Computed values

diamond cubic silicon, substitutional Cr atom (Cr_Si), charge -1, spin 3/2, about C3v symmetry, nucleus: Si with 4 Si at 2.33 to 2.36 Å, 4.01 Å from the atom with the most spin, mean of 3 alike / HSE06 (remark: the isotropic part lacks core polarization) / ²⁹Si principal hyperfine coupling constant (smallest in magnitude) -11.3 MHz / ²⁹Si A-tensor principal component of second-largest magnitude -11.3 MHz / largest-magnitude principal component of A(²⁹Si) -14.2 MHz